Simulation summary

formula & system & functional & remark & defect-induced band shift relative to the Fermi level in cation plane 1 [eV] & defect-induced band shift relative to the Fermi level in cation plane 2 [eV] & defect-induced band shift relative to the Fermi level in cation plane 3 [eV] & defect-induced band shift relative to the Fermi level in cation plane 4 [eV] & defect-induced band shift relative to the Fermi level in cation plane 5 [eV] & defect-induced band shift relative to the Fermi level in cation plane 6 [eV] \\
\hline
ferroelectric o-phase (Pca21) Hf$_{0.5}$Zr$_{0.5}$O$_2$ (001) layer between two grounded Ti-terminated TiN (111) contacts & 8 cation planes thick, ordered alloy, rock-salt TiN strained to fit the film, abrupt single-domain model, polarization counted from cubic fluorite, polarized from bottom to top, with one O moved from the film's outermost layer into the electrode at the top interface, one per 79 Å², neutral cell, planes counted from the interface that the polarization points away from & r2SCAN+rVV10 & not checked against measurements; an electrode reconstructed; the defect may be spread over several sites; the film became distorted at an interface & 0.01 & 0.04 & 0.09 & 0.13 & 0.17 & 0.20 \\
a shorted capacitor of polar (Pca21) HfO2 (111) between Ru(0001) electrodes & 6 cation planes thick, hcp Ru strained to fit the film, abrupt single-domain model, polarization counted from cubic fluorite, polarized from bottom to top, with one O vacancy just under cation plane 3 from the bottom (by its place in the cubic fluorite), on a site that is fourfold in the bulk, one per 45 Å², neutral cell, planes counted from the interface that the polarization points away from & r2SCAN+rVV10 & not checked against measurements & -0.03 & -0.05 & 0.08 & -0.08 & -0.04 & 0.00 \\